Task: estimate the RPA@r2SCAN result for V2W2B3C in Cm (remark: doubtful: the cell and its end members may not have kept one structure).
Answer: energy of mixing ΔE_mix (reference states: VWB2 and VWC2, both in space group Amm2) 134.5 meV atom⁻¹

Task: estimate the vdW-DF-cx result for VWBC in Pm (remark: doubtful: it includes the strain energy of another functional's geometry).
Answer: energy of mixing ΔE_mix (reference states: VWB2 and VWC2, both in space group Amm2) 239.0 meV atom⁻¹